- H-terminated Si(111) (one H per surface Si atom), etch step (*Si)GeF3 + HF(g) → *SiH + GeF4(g) (HF breaking the last Ge-Si back bond), A$_{cell}$ = 1.15 nm²: r2SCAN+rVV10 ZPE correction to the activation energy from the adsorbed state -0.14 eV, ZPE correction to the transition-state energy relative to the separated reactants -0.08 eV, zero-point energy term in the adsorption energy of the pre-reaction complex 0.06 eV, zero-point vibrational energy (ZPVE) correction to the reaction energy, with reactants and products at infinite separation 0.01 eV
- otherwise adsorbate-free Ge(001)-2×1 at +1.5% in-plane strain, reaction SiH2* → SiH* + H* (decomposition of an adsorbed fragment; the group's H moves to a surface Ge atom that is two bonds from its site) bridging the two atoms of one dimer (Ge and Ge), in-plane supercell area 2.64 nm²: r2SCAN+rVV10 zero-point energy difference between transition state and initial state -0.11 eV, ZPE correction to the reaction energy -0.02 eV
- OH-terminated α-Al$_2$O$_3$(0001) with a bridging-OH coverage of 15.3 per nm², reaction O-H* + HfI4 → O-HfI3* + HI (first ligand exchange), in-plane supercell area 1.37 nm²: r2SCAN+rVV10 (remark: a more strongly bound state lies off this path) zero-point energy correction to the activation energy from the adsorbed state -0.21 eV, ZPE shift of the initial-state adsorption energy (before reaction) 0.00 eV
- silanol-terminated SiO$_2$(101) in the α-cristobalite structure, α$_{OH}$ = 4.9 OH/nm² (single silanols only), reaction Hf-O-H* + GaMe3 → Hf-O-GaMe2* + CH4 (next cycle's ligand exchange; following O-H* + HfCl4 → O-HfCl3* + HCl and then O-HfCl3* + H2O → O-HfCl2(OH)* + HCl and then O-HfCl2(OH)* + H2O → O-HfCl(OH)2* + HCl and then O-HfCl(OH)2* + H2O → O-Hf(OH)3* + HCl; the grafted Hf is bonded to one O and one OH of the surface), in-plane supercell area 1.63 nm²: r2SCAN+rVV10 zero-point energy correction to the activation energy from the adsorbed state -0.08 eV, zero-point energy correction to the transition-state energy relative to the separated reactants -0.01 eV, ZPE shift of the initial-state adsorption energy (before reaction) 0.07 eV, ZPE contribution to the overall reaction energy, with reactants and products both at infinite separation 0.07 eV
- Cl-covered Si(001)-2×1, strained by −3.0% in its plane, reaction Ge (second layer) + Si (top layer) → Ge (top layer) + Si (second layer) (direct exchange between the top two layers; the two bonded atoms swap places directly, with no adatom or vacancy to help), in-plane supercell area 2.22 nm²: r2SCAN+rVV10 (remark: a structure isn't fully relaxed) zero-point energy difference between transition state and initial state -0.06 eV
- hydroxylated monoclinic HfO2(-111), with 2.3 terminal OH and 2.3 bridging OH per nm², reaction O-H* + TiCl4 → O-TiCl3* + HCl (first ligand exchange), 1.31 nm² cell: r2SCAN+rVV10 zero-point energy correction to the activation energy from the adsorbed state -0.10 eV, zero-point energy correction to the transition-state energy relative to the separated reactants -0.07 eV, ZPE shift of the initial-state adsorption energy (before reaction) 0.03 eV, ZPE contribution to the overall reaction energy, with reactants and products both at infinite separation -0.10 eV
- β-Si3N4(0001) with 6.0 NH2 and 6.0 NH per nm², reaction N-H* + SiH3(NSi2H6) → N-SiH2(NSi2H6)* + H2 (first ligand exchange), 1.50 nm² cell: r2SCAN+rVV10 zero-point energy correction to the activation energy from the adsorbed state -0.11 eV, zero-point energy correction to the transition-state energy relative to the separated reactants -0.07 eV, ZPE shift of the initial-state adsorption energy (before reaction) 0.04 eV, ZPE contribution to the overall reaction energy, with reactants and products both at infinite separation -0.18 eV
- clean Si(001)-(2×1) with one C atom in the nearest equivalent top-layer site not bonded to the reaction site, reaction SiH2Cl2(g) → SiHCl2* + H* (dissociative adsorption) at the two atoms of one dimer (bare Si and bare Si), in-plane supercell area 2.36 nm²: r2SCAN+rVV10 zero-point energy correction to the activation energy from the adsorbed state -0.02 eV, zero-point energy correction to the transition-state energy relative to the separated reactants -0.01 eV, ZPE shift of the initial-state adsorption energy (before reaction) 0.01 eV, ZPE(product) − ZPE(separated reactants) 0.02 eV